As2 Ga1 In3 P2 (Fmm2) | r2SCAN+SOC | calculated widest gap near the Fermi level 0.625 eV | calculated gap between filled and empty levels 0.625 eV
Fe5Pt4Ni (Pmmm) | r2SCAN | magnetic moment 1.75 μB per atom
O7 V2 Zr1 (Pa-3), hydrogen substituting for oxygen (next to 1 V), 1 in 28 | PBE0 | calculated widest gap near the Fermi level 2.831 eV | calculated gap between filled and empty levels 2.831 eV | net spin moment of the cell 1 μB | largest spin moment on one atom 0.924 μB; vs measured: undoped O7 V2 Zr1 (Pa-3): optical gap 2.05 eV (ceramic, 298 K, UV-vis absorption)
(110)-oriented Ag1 Au1 Mn1 surface (I4mm), 11.8 Å film | LDA | work function 4.77 eV
(100)-oriented Cu1 Rh8 surface (I4/mmm), 8.0 Å film | r2SCAN | density of states within about 0.2 eV of the Fermi level 1.596 states/eV per atom
Pt3Pd2Zn4 (P-3m1) | PBEsol | volume 14.0 Å³ per atom
PbO (I4/m), Li substituting for Pb, 1 in 12 | rVV10 | substitution energy -0.50 eV
As3 Rb2 (Fmmm), neutral arsenic vacancy (site 2 of 2), 30-atom cell | PBEsol | net spin moment of the cell 1.012 μB | largest spin moment on one atom 0.133 μB